1. Y,Ta co-doped antipolar orthorhombic Pbca Hf0.5Zr0.5O2 with 6.25% Y and 6.25% Ta on the cation sites, lattice-matched to the polar phase's (001) plane under -2% biaxial strain, own minimum-energy orientation, cation disorder from a single Hf14Zr14Y2Ta2O64 SQS: r2SCAN+rVV10 effective number of nearest neighbors of Ta 6.7, average bond distance of Ta to its bonded neighbors 2.052 angstrom, effective number of nearest neighbors of O 3.4, average bond distance of O to its bonded neighbors 2.137 angstrom